Simulation summary

At the PET-OMat-S (machine-learned potential) level, UPt4Cu in #216 shows a Voigt–Reuss–Hill shear modulus of 86.92 GPa, a Young's modulus (Voigt–Reuss–Hill average) of 225.2 GPa, an elastic tensor component C11 of 267.5 GPa, an elastic tensor component C12 of 141.8 GPa, an elastic tensor component C44 of 108.0 GPa and a polycrystalline Poisson's ratio ν (Hill average) of 0.296. According to PET-OMat-S (machine-learned potential), Rb2CaSn2Se4 in #12 (remark: without LO-TO splitting) has a highest phonon wavenumber at q = 0 (without LO–TO splitting) of 205 cm-1.